DFT results

DFT (PBE) predicts that the (001) surface of MnZnTe₂ [Pnnm] (4.2 Å film) (remark: doubtful: it includes the strain energy of another functional's geometry) has a γ_surf of -0.13 J m⁻². Experiment gives undoped CaCl2 (Pnnm) a band gap of 10.5 eV (single crystal, XPS and quantum yield). DFT (PBE) gives S on the Cl site in orthorhombic CaCl₂ [Pnnm] (25% S) a calculated width of the largest electronic gap close to EF of 3.356 eV and a calculated energy gap between occupied and unoccupied states of 0.505 eV. MACE-MPA-0 (machine-learned potential) gives the (110) surface of LaZn₂ [Imma] (7.9 Å film) a γ_surf of 1.01 J m⁻². MACE-MPA-0 (machine-learned potential) gives FeCoB₂ [Amm2] a lowest ω_opt(Γ) (< 0 if imaginary) of 221.1 cm⁻¹. DFT (PBEsol) gives a thin film exposing the (010) face of PdNiSi₂ (about 11 Å thick (on the ordered crystal's own axes), with Ge for the outermost Si) a mean nearest-neighbour distance of 2.358 angstrom, a height difference Δz between the highest and lowest atoms of 9.976 angstrom and a separation between a replacement atom and the closest atom in the rest of the thin film of 2.361 angstrom. PET-OMAD-S (machine-learned potential) predicts that ordered Sn₀.₇₅Si₀.₂₅S₂ [C2] has a VRH shear modulus G of 8.32 GPa, a modulus of elasticity (Hill average) of 20.95 GPa, a maximum zone-centre vibrational frequency of the computational cell of 529.6 cm⁻¹, an excess enthalpy over a mechanical mixture of I-42d SnS₂ and I-42d SiS₂ of -5.330 meV/atom, a Poisson's ratio (Hill) of 0.259 and an aggregate compressional wave velocity VP of 2.756 km s⁻¹. WC gives the (010) surface of NbW [Cmmm] (11.2 Å film) (remark: doubtful: it includes the strain energy of another functional's geometry) a γ_surf of 2.89 J m⁻². DFT (PBE) gives the (10-10) surface of MgZn₅O₆ [P31m] (9.9 Å film) a mean nearest-neighbour distance of 1.949 angstrom, a distance between the top and bottom atomic planes of the slab of 8.258 angstrom and a closest atom–atom distance of 1.881 angstrom. MACE-MPA-0 (machine-learned potential) predicts that YMn₆Sn₄Ge₂ [P6/mmm] has a ΔHf of -0.26 eV/atom. DFT (PBE) gives TaSe₄ [P4/mcc] a lattice parameter along the a axis of 6.007 angstrom, a c of 6.473 angstrom, a ρ_calc of 7.064 g/cm3, a mean nearest-neighbour distance of 2.610 angstrom and a mean interatomic distance between tantalum and its 8 nearest neighbouring atoms of 2.690 angstrom. PET-MAD-S 1.6 (machine-learned potential) gives Ti4Ta2MoWSi8 [Amm2] an atomic volume of 14.8 Å3/atom. DFT (PBEsol) gives Li5LaSi4 [P4/m] a ΔHf of -0.17 eV/atom. DFT (PBEsol) gives the (11-20) surface of MgFeO₂ [R-3m] (8.9 Å film) a mean nearest-neighbour distance of 2.025 angstrom, a distance between the top and bottom atomic planes of the slab of 7.297 angstrom and a closest atom–atom distance of 1.986 angstrom. SevenNet-0 (machine-learned potential) gives Li₅Al₄ [P-3m1] an atomic volume of 16.1 Å3/atom. DFT-LDA predicts that the (0001) surface of WPb₂ [P6₂22] (7.6 Å film) (remark: doubtful: it includes the strain energy of another functional's geometry) has a γ_surf of 0.99 J m⁻². HSE06 hybrid DFT predicts that the (100) surface of LiGaO₂ [Pna2₁] (13.5 Å film) has an ionization potential (IP) of 6.79 eV.